Simulation summary

According to G0W0@r2SCAN, Pd2AsTe (P2_1/c) has a hot-electron lifetime at 2 eV (G0W0) of 5.1 fs, an inelastic mean free path (IMFP) of 2 eV electrons from G₀W₀ of 1.8 nm, an inelastic mean free path (IMFP) of 5 eV electrons from G₀W₀ of 1.3 nm, a G0W0 hole lifetime at 2 eV of 7.4 fs and a hole λ_inel (2 eV, G₀W₀) of 1.6 nm.